Calculated properties

formula & symmetry & case & method & volume per atom [Å^3/atom] \\
\hline
In$_{5}$PBi$_{4}$ & I$\bar{4}$ & at 3 GPa & BEEF-vdW & 35.1 \\